Compound, System, Theory, Remark, Fermi level above the amorphous InGaZnO₄ VBM at which charge states +3 and +1 have equal formation energy [eV]
an O vacancy with added H near the interface of amorphous SiO2 on amorphous InGaZnO4 (model 2), 1.3 Å into the amorphous InGaZnO4 from interface 2, DFT (r2SCAN), one site in one model; one charge is only metastable; the glass itself may hold the carrier; the passivant doesn't stay bonded at the defect; its depth differs with its charge; the same calculation in HSE06 missed its lab check, 2.15
an O vacancy with added H near the interface of amorphous Al2O3 on amorphous InGaZnO4, 0.7 Å into the amorphous InGaZnO4 from interface 2, TASK, one site in one model; the glass itself may hold the carrier; the passivant doesn't stay bonded at the defect; an unsure charge correction; the same calculation in HSE06 missed its lab check, 1.72